α phase of the clean GaAs(001)-c(4×4) surface, neutral Sb atom on As's site, surface supercell of 1.28 nm²
functional: RPBE//r²SCAN+rVV10
remark: r2SCAN+rVV10 missed its lab check
segregation energy from the eighth atomic layer to the sixth atomic layer (negative if favourable): 0.00 eV

α phase of the clean GaAs(001)-c(4×4) surface, neutral P atom on As's site, surface supercell of 1.28 nm²
functional: rev-vdW-DF2//r²SCAN+rVV10
remark: r2SCAN+rVV10 missed its lab check
segregation energy from the eighth atomic layer to the sixth atomic layer (negative if favourable): 0.01 eV

α phase of the clean GaAs(001)-c(4×4) surface, neutral C atom on As's site, surface supercell of 1.28 nm²
functional: RPBE//r²SCAN+rVV10
remark: r2SCAN+rVV10 missed its lab check; may include the trapping of the dopant's carrier
segregation energy from the eighth atomic layer to the sixth atomic layer (negative if favourable): -0.01 eV